Simulation summary

Formula; Space group; Functional; Bulk modulus [GPa]
TiW; #65; r2SCAN meta-GGA; 199
ZnIn2SnO6; R3; r2SCAN+rVV10; 183
Y4As2O; #139; r2SCAN+rVV10; 92
ScTeSe; #2; r2SCAN+rVV10; 53
AgCr(SO4)2; #12; r2SCAN+rVV10; 63
PtAsP; #198; r2SCAN meta-GGA; 171
CaReB4; #65; r2SCAN meta-GGA; 209
In5Te6; #12; r2SCAN+rVV10; 44
Gd4Bi3; I-43d; r2SCAN+rVV10; 63
Pt2Ag3; #166; r2SCAN meta-GGA; 165
KRh2Ge2; #139; r2SCAN meta-GGA; 40
copper manganese arsenide; #62; r2SCAN meta-GGA; 94
SrCa3Sn4O12; #6; r2SCAN+rVV10; 169
AcNbO4; #88; r2SCAN+rVV10; 113
Ca3PtSn3; #12; r2SCAN+rVV10; 57
AgB26N27; #8; r2SCAN+rVV10; 128